DFT results

formula & space group & system & method & remark & formation energy relative to that of interstitial N next to a vacancy of Al [eV] \\
\hline
PtAl2 & Fm-3m & N at a vacancy of Pt near Pt on Al's site & PBEsol & not checked against measurements & -0.78 \\